formula & space group & system & method & result \\
\hline
GePt2Si & Pmc21 & - & DFT-LDA & density of states N(E) averaged over approximately EF ± 0.2 eV 0.234 states/eV per atom \\
tungsten molybdenum nitride (WMoN2) & P-3m1 & ε_biax = +3.6% in the (0001) plane & PBE+rVV10L & density of states N(E) averaged over approximately EF ± 0.2 eV 0.467 states/eV per atom; avg. Fermi velocity vF 6.735 10⁵ m/s; ΔE vs. the undeformed cell 49.80 meV/atom; avg. in-plane stress (+ = tension) 20.74 GPa \\
AsGa2In2Sb3 & R3m & - & r2SCAN meta-GGA & density of states N(E) averaged over approximately EF ± 0.2 eV 0.020 states/eV per atom \\
CNRuTa & P4/mmm & - & r2SCAN meta-GGA & density of states N(E) averaged over approximately EF ± 0.2 eV 0.654 states/eV per atom; avg. Fermi velocity vF 3.896 10⁵ m/s \\